DFT results

Compound & Theory & Remark & Thermal conductivity (Allen-Feldman, 100 K) [W/mK] & Thermal conductivity (Allen-Feldman, 150 K) [W/mK] & Thermal conductivity (Allen-Feldman, 200 K) [W/mK] & Thermal conductivity (Allen-Feldman, 250 K) [W/mK] & Thermal conductivity (Allen-Feldman, 400 K) [W/mK] & Thermal conductivity (Allen-Feldman, 500 K) [W/mK] \\
\hline
amorphous In14Sn13.2Al6.6Hf2.9O63.2 & r2SCAN+rVV10 & a learned potential made the glass; this method failed its lab check; its conductivities tend to be low & 0.421 & 0.574 & 0.685 & 0.765 & 0.892 & 0.930 \\